We ran r2SCAN+rVV10 on C₁₆H₂₃NO₈ (P1, #1) and found that its elastic stiffness constant C24 is 2.4 GPa, its elastic stiffness constant C25 is 0.5 GPa, its elastic stiffness constant C26 is 4.4 GPa, its elastic stiffness constant C34 is -2.0 GPa, its elastic stiffness constant C35 is -3.2 GPa and its elastic stiffness constant C36 is 0.0 GPa.

When rubidium lithium hafnium sulfide (RbLiHfS₃) (Cmcm, #63) is calculated with r2SCAN meta-GGA, the elastic stiffness constant C11 is 105 GPa, the elastic stiffness constant C12 is 15.3 GPa, the elastic stiffness constant C13 is 19.5 GPa, the elastic stiffness constant C22 is 47.0 GPa, the elastic stiffness constant C23 is 16.0 GPa and the elastic stiffness constant C33 is 131 GPa.

When terbium rhodium germanide (TbRhGe₂) (Immm, #71) is calculated with r2SCAN meta-GGA, the elastic stiffness constant C11 is 203 GPa, the elastic stiffness constant C12 is 58.1 GPa, the elastic stiffness constant C13 is 100 GPa, the elastic stiffness constant C22 is 247 GPa, the elastic stiffness constant C23 is 79.0 GPa and the elastic stiffness constant C33 is 184 GPa.

When intermetallic Ti₆NbMo₂ (P-3m1, #164) is calculated with r2SCAN meta-GGA, the elastic stiffness constant C11 is 206 GPa, the elastic stiffness constant C12 is 94.4 GPa, the elastic stiffness constant C13 is 114 GPa, the elastic stiffness constant C33 is 192 GPa, the elastic stiffness constant C44 is 24.6 GPa and the elastic stiffness constant C14 is -4.8 GPa.

When Na₄Al₃Ge₃O₁₂Cl sodalite is calculated with r2SCAN meta-GGA, the elastic stiffness constant C11 is 80.6 GPa, the elastic stiffness constant C12 is 44.1 GPa and the elastic stiffness constant C44 is 31.2 GPa.

We ran r2SCAN meta-GGA on Sc₂RuGeSi (C2/m, #12) and found that its elastic stiffness constant C11 is 213 GPa, its elastic stiffness constant C12 is 87.3 GPa, its elastic stiffness constant C13 is 63.9 GPa, its elastic stiffness constant C22 is 213 GPa, its elastic stiffness constant C23 is 81.6 GPa and its elastic stiffness constant C33 is 226 GPa.

We ran r2SCAN+rVV10 on cadmium zinc selenide (CdZn₂Se₃) (Cc, #9) and found that its elastic stiffness constant C46 is -9.0 GPa.

When HoMoO₄Cl (C2/m, #12) is calculated with r2SCAN meta-GGA, the elastic stiffness constant C44 is 16.4 GPa, the elastic stiffness constant C55 is 38.0 GPa, the elastic stiffness constant C66 is 5.5 GPa, the elastic stiffness constant C15 is 9.5 GPa, the elastic stiffness constant C25 is -3.4 GPa and the elastic stiffness constant C35 is -4.7 GPa.

When MoN₂F₅ (Immm, #71) is calculated with r2SCAN+U+rVV10, the elastic stiffness constant C44 is 1.6 GPa, the elastic stiffness constant C55 is 9.6 GPa and the elastic stiffness constant C66 is 6.3 GPa.

When C23H28NO3P (P1) is calculated with r2SCAN+rVV10, the elastic stiffness constant C45 is 0.9 GPa, the elastic stiffness constant C46 is -0.1 GPa and the elastic stiffness constant C56 is -0.5 GPa.

We ran r2SCAN+rVV10 on C₁₁H₁₃FN₂O₅ (P-1, #2) and found that its elastic stiffness constant C11 is 25.6 GPa, its elastic stiffness constant C12 is 11.2 GPa, its elastic stiffness constant C13 is 18.4 GPa, its elastic stiffness constant C22 is 18.9 GPa, its elastic stiffness constant C23 is 8.6 GPa and its elastic stiffness constant C33 is 88.0 GPa.

When Fe2Ni3Rh3 (Pmmm) is calculated with r2SCAN meta-GGA, the elastic stiffness constant C44 is 145 GPa, the elastic stiffness constant C55 is 155 GPa and the elastic stiffness constant C66 is 131 GPa.